Formula & Symmetry & Functional & Result & measured \\
\hline
CrO3 & C2/c & HSE06 & calculated min. direct gap 3.79 eV; calculated band gap with SOC 3.77 eV & CrO3 (Ama2): optical gap 2.0 eV \\
In2NbCl6 & P21/c & r2SCAN+rVV10 & electron effective mass along b 2.0 m₀; effective mass of electrons at an angle of 6° to the crystallographic c axis 8.2 m₀; electron effective mass m* along a direction tilted 6° from the reciprocal axis a* 20 m₀ & - \\
Na2B2S5 & Pnma & r2SCAN & effective mass of electrons 2.00 m₀ & - \\
C15H10N4O2 & P-1 & r2SCAN + SOC & valence-band spin splitting Δ_v 0.00 meV; coefficient α of the SOC-induced valence-band spin splitting 0.00 eV Å; conduction-band spin splitting Δ_c 0.00 meV; conduction-band spin-splitting coefficient α 0.00 eV Å & - \\